Computed values

According to GGA-PBEsol, Cs₃GaF₆ (space group P1̄, no. 2) has an enthalpy of formation of -2.81 eV per atom. According to RPA@r2SCAN, NbVW (space group P-3m1) has an enthalpy of formation of -0.01 eV per atom. According to GGA-PBEsol, Cd2Mg2STe3 (space group P3m1) has an enthalpy of formation of -0.69 eV per atom. At the rev-vdW-DF2 level, Rh₅Sn₃ (space group Cmmm, no. 65) (remark: doubtful: it includes the strain energy of another functional's geometry) shows an enthalpy of formation of -0.40 eV per atom. At the MS0 level, TiGeAs (space group P4/nmm, no. 129) shows an enthalpy of formation of -0.60 eV per atom. According to PBEsol+D3, ZnInAsSe (space group R3m, no. 160) has an enthalpy of formation of -0.36 eV per atom. According to GGA-PBEsol, RuPd₃ (space group Pm3̄m, no. 221) has an enthalpy of formation of 0.20 eV per atom. According to DFT-LDA, Sr₂Rh (space group Fm3̄m, no. 225) has an enthalpy of formation of -0.12 eV per atom.